DFT results

La6BiAs2S3 (space group C2/m, no. 12) by r2SCAN+rVV10 → V_zz(Bi) -3.51 ×10²¹ V/m², η_Q(Bi) 0.57, Bi quadrupolar coupling magnitude 35.8 MHz, highest Bi NQR frequency 5.80 MHz, V_zz(As) 1.34 ×10²¹ V/m², η_Q(As) 0.17
CaRhAs (calcium rhodium arsenide) (space group I4/mmm, no. 139) by DFT (r2SCAN) → reflectance at 450 nm 41 %, reflectance at 550 nm 44 %, reflectance at 633 nm 42 %, reflectance at 650 nm 43 %
TiAl2 intermetallic (space group I41/amd, no. 141) by DFT (r2SCAN) → C11 216 GPa, C12 73.0 GPa, C13 63.6 GPa, C33 228 GPa, C44 97.1 GPa, C66 108 GPa
Co3Ge (cobalt germanide) (space group Cmcm, no. 63) by DFT (r2SCAN) → σ_abs/V for a small spherical nanoparticle in water at λ = 400–700 nm 16 μm²/μm³, σ_abs/V for a small spherical nanoparticle in water at λ = 700–1350 nm 5.7 μm²/μm³